At the DFT (PBE) level, the (0 0 1) surface of SrI₂ in Pnma (d_slab = 4.3 Å) shows a surface energy γ of 0.19 J/m2.
According to optB88-vdW, the (1 0 0) surface of InAg in C2/m (d_slab = 14.3 Å) (remark: doubtful: it includes the strain energy of another functional's geometry) has a surface energy γ of 0.51 J/m2.
According to DFT (PBEsol), the (100) surface of NbAs2 in C2/m (8.1 Å film) has a surface energy γ of 1.62 J/m2.
At the DFT (PBEsol) level, the (112̄0) surface of AgLi₂ in R3m (d_slab = 5.9 Å) (remark: doubtful: it includes the strain energy of another functional's geometry) shows a surface energy γ of 0.61 J/m2.